First-principles data

formula & space group & theory & result \\
\hline
Ag2TaBr8 & P2/m & r²SCAN+rVV10 & mean interband ε2 from 800 to 2500 nm 2.0 \\
Nb4CS5 & C2/m & r²SCAN & states at the Fermi level 0.20 per eV per atom \\
Mg6Sb2N & Fm-3m & r²SCAN & states at the Fermi level per eV per atom of its element (Sb 5s) 0.058; states at the Fermi level per eV per atom of its element (Sb 5p) 0.20; states at the Fermi level per eV per atom of its element (N 2p) 0.40 \\
LuRhGe & Pnma & r²SCAN & field gradient Vzz (Ge) 3.92 ×10²¹ V/m²; field gradient's asymmetry (Ge) 0.58; quadrupole coupling size (Ge) 18.6 MHz; highest NQR line (Ge) 3.01 MHz \\
Sc3Zr2Co2 & C2/m & r²SCAN & elastic constant (C11) 130 GPa; elastic constant (C12) 56.2 GPa; elastic constant (C13) 57.0 GPa; elastic constant (C22) 138 GPa; elastic constant (C23) 49.6 GPa; elastic constant (C33) 137 GPa \\
Tl2Ti4O9 & C2/m & r²SCAN & mean Bader charge (Tl) 0.79 e; mean Bader charge (Ti) 2.30 e; mean Bader charge (O) -1.20 e \\
C11H15BO3 & P-1 & r²SCAN + SOC & valence spin splitting 0.00 meV; valence spin splitting coefficient α 0.00 eV Å; conduction spin splitting 0.00 meV; conduction spin splitting coefficient α 0.00 eV Å \\
MnFe4 & Fmmm & r²SCAN & field gradient Vzz (Mn) 1.79 ×10²¹ V/m²; field gradient's asymmetry (Mn) 0.31; quadrupole coupling size (Mn) 14.3 MHz; highest NQR line (Mn) 4.21 MHz \\